{"formula": "Ni13Ga3Ge6", "sg": "P3121", "xc": "DFT-r2SCAN", "Ni–Ge nearest-neighbor distance [Å]": 2.31, "Ni–Ga nearest-neighbor distance [Å]": 2.45}
{"formula": "Si2SrZn", "sg": "Cmcm, #63", "xc": "DFT-r2SCAN", "dNN(Si–Si) [Å]": 2.40, "Zn–Si nearest-neighbor distance [Å]": 2.44, "Sr–Si nearest-neighbor distance [Å]": 3.26}
{"formula": "C15H16O2S", "sg": "P-1", "xc": "r²SCAN+rVV10", "H–O nearest-neighbor distance [Å]": 1.00, "C–H nearest-neighbor distance [Å]": 1.08, "C–O nearest-neighbor distance [Å]": 1.24, "dNN(C–C) [Å]": 1.37, "C–S nearest-neighbor distance [Å]": 1.71}
{"formula": "AuMnPd6", "sg": "P4/mmm, #123", "xc": "DFT-r2SCAN", "Mn–Pd nearest-neighbor distance [Å]": 2.75, "dNN(Pd–Pd) [Å]": 2.75, "Pd–Au nearest-neighbor distance [Å]": 2.77}
{"formula": "Ho3ReO7", "sg": "C2221", "xc": "DFT-r2SCAN", "Re–O nearest-neighbor distance [Å]": 1.89, "Ho–O nearest-neighbor distance [Å]": 2.20}
{"formula": "BaCa2Ga4", "sg": "Immm, #71", "xc": "DFT-r2SCAN", "dNN(Ga–Ga) [Å]": 2.53, "Ca–Ga nearest-neighbor distance [Å]": 3.21, "Ba–Ga nearest-neighbor distance [Å]": 3.50}
{"formula": "TaIr4Al5", "sg": "P4/mmm", "xc": "DFT-r2SCAN", "Ir–Al nearest-neighbor distance [Å]": 2.58, "Ta–Al nearest-neighbor distance [Å]": 2.85}
{"formula": "K4Np3O12Pb", "sg": "Im-3m, #229", "xc": "r²SCAN+U", "Np–O nearest-neighbor distance [Å]": 1.91, "Pb–O nearest-neighbor distance [Å]": 2.42, "K–O nearest-neighbor distance [Å]": 3.06}
{"formula": "AuRh2Zr3", "sg": "P4/mmm, #123", "xc": "DFT-r2SCAN", "Zr–Rh nearest-neighbor distance [Å]": 2.82, "Zr–Au nearest-neighbor distance [Å]": 2.99}
{"formula": "Co2TeY6", "sg": "Immm, #71", "xc": "DFT-r2SCAN", "dNN(Co–Co) [Å]": 2.22, "Y–Co nearest-neighbor distance [Å]": 2.71, "Y–Te nearest-neighbor distance [Å]": 3.08}
{"formula": "Mg6ZnSn", "sg": "P4/mmm", "xc": "DFT-r2SCAN", "dNN(Mg–Mg) [Å]": 3.03, "Mg–Zn nearest-neighbor distance [Å]": 3.03, "Mg–Sn nearest-neighbor distance [Å]": 3.10}
{"formula": "LiNa2Np3Se6", "sg": "C2/m, #12", "xc": "r²SCAN+rVV10", "Np–Se nearest-neighbor distance [Å]": 2.93, "Li–Se nearest-neighbor distance [Å]": 2.95, "Na–Se nearest-neighbor distance [Å]": 2.99}
{"formula": "O6PtRbW", "sg": "Imma, #74", "xc": "DFT-r2SCAN", "W–O nearest-neighbor distance [Å]": 1.89, "Pt–O nearest-neighbor distance [Å]": 1.93, "Rb–O nearest-neighbor distance [Å]": 3.04}
{"formula": "MnIn2SnO6", "sg": "R-3", "xc": "r²SCAN+U", "Sn–O nearest-neighbor distance [Å]": 2.09, "In–O nearest-neighbor distance [Å]": 2.11, "Mn–O nearest-neighbor distance [Å]": 2.21}
{"formula": "Cr2Na3PaSe6", "sg": "C2/m, #12", "xc": "DFT-r2SCAN", "Cr–Se nearest-neighbor distance [Å]": 2.68, "Pa–Se nearest-neighbor distance [Å]": 2.80, "Na–Se nearest-neighbor distance [Å]": 2.91}
{"formula": "Al3Pd2Sr", "sg": "P6/mmm, #191", "xc": "DFT-r2SCAN", "Pd–Al nearest-neighbor distance [Å]": 2.63, "Sr–Pd nearest-neighbor distance [Å]": 3.04}